## 4H-SiC(0001), with one H on each top Si atom, reaction Si-H* + MoO2Cl2 → Si-MoO2Cl* + HCl, 0.98 nm² cell
ωB97M-V//r2SCAN+rVV10 results
remark: r2SCAN+rVV10 missed its lab check on barriers; a lower path may exist; on the hexagonally stacked one of this polytype's two terraces
barrier height measured from the adsorbed state: 2.79 eV
energy of the transition state with respect to the separated reactants: 2.43 eV

## perovskite phase of CaTiO3, film orientation (001), biaxial strain 0%, space group Pnma (No. 62), pseudocubic frame with a ≤ b
DFT-PBEsol results
remark: the same calculation in PBEsol on the r2SCAN+rVV10 structure missed its lab check
ε_∞ along a: 6.28
bb component of the electronic dielectric tensor: 6.28
clamped-ion dielectric constant in the c direction: 6.28

## Pca2₁ HfO2, (001) film, equibiaxial strain +3%, single domain, long axis labelled 1, polarization axis labelled 3 with its sense taken from the fluorite parent
r2SCAN+rVV10 results
remark: not checked against measurements
piezoelectric tensor element e33: -2.46 C/m2
piezoelectric tensor element e31: -3.98 C/m2
piezoelectric tensor element e32: -2.14 C/m2
piezoelectric tensor element e15: -0.80 C/m2
piezoelectric tensor element e24: 0.28 C/m2

## amorphous In-Ga oxide (In:Ga = 1:5), Ga atom (bonded to 5 O; 3.74 Å from the defect) at interstitial H (charge -1; as a hydroxyl; nearest metals Ga at 2.6 Å, Ga at 2.6 Å, Ga at 2.7 Å, Ga at 2.8 Å and Ga at 2.8 Å)
DFT (r2SCAN) results
remark: not checked against measurements; a learned potential made the glass; metals trap two of the electrons, and in HSE06 such forms are almost never as stable as charge +1; includes a lasting rearrangement of the glass; without the cell's charged background, about 0.2 eV higher per unit of positive charge; with the core hole its sign may differ
initial-state contribution to the Ga 1s binding energy shift from the average over Ga atoms in the defect-free film: 0.22 eV
initial-state Ga 1s core-level binding energy shift relative to the same atom in the defect-free structure: 0.13 eV